Computed values

Q: What does r2SCAN meta-GGA give for Mo2VN4 (No. 6)?
A: The magnetization M is 0.0 μB/atom.

Q: What does r2SCAN meta-GGA give for AgAlTi2O6 (P31m)?
A: The magnetization M is 0.0 μB/atom.

Task: estimate the r2SCAN meta-GGA result for TaCeC2 (No. 166).
Answer: shear modulus 147 GPa and elastic modulus 360 GPa

Q: What does r2SCAN meta-GGA give for Sc2Ba2Se5 (No. 15)?
A: The magnetization M is 0.0 μB/atom.

Q: What does HSE06 hybrid DFT give for NbAuN2 (No. 166)?
A: The calculated band gap is 0.7 eV.

Task: estimate the HSE06 hybrid DFT result for K6OSe2 (Cmce).
Answer: calculated smallest direct gap 2.26 eV

Q: What does r2SCAN+rVV10 give for ErH6B (No. 2)?
A: The formation enthalpy is -0.4 eV per atom.

Q: What does r2SCAN+rVV10 give for SnHfN2 (No. 160)?
A: The bulk modulus B is 63 GPa.

Q: What does r2SCAN meta-GGA give for Fe3N3H2 (No. 1)?
A: The bulk modulus B is 57 GPa.

Task: estimate the r2SCAN meta-GGA result for MgNiAl5 (P2/m).
Answer: average volume per atom 16 Å³/atom

Q: What does r2SCAN meta-GGA give for Al3ZnCo4 (No. 229)?
A: The crystal density is 7.03 g/cc, the energy above the lowest-energy combination of other phases is 50 meV atom⁻¹, the crystal binding energy relative to isolated atoms is 4.26 eV per atom and the DOS at the Fermi level is 0.25 per eV per atom.

Q: What does r2SCAN+rVV10 give for the (2-1-13) facet of Tl6Se2S (No. 148)?
A: The surface energy is 0.3 J m-2.

Task: estimate the r2SCAN+U result for MoNiO4 (No. 113).
Answer: average volume per atom 11 Å³/atom

Q: What does r2SCAN meta-GGA give for CuRhRaH6 (No. 176)?
A: The formation enthalpy is -0.4 eV per atom.

Task: estimate the HSE06 hybrid DFT result for Zn3Be3P4 (No. 6).
Answer: calculated smallest direct gap 1.95 eV

Q: What does r2SCAN+U+rVV10 give for Fe2NiPb2Ba2O8 (No. 139)?
A: The site magnetic moment (max.) is 3.59 μB, the saturation magnetic polarisation J_s is 0.00 T, the unsigned degree of spin polarisation at E_F is 0.00 % and the ferromagnetic stabilization energy relative to the lowest competing magnetic order is -74 meV per magnetic atom.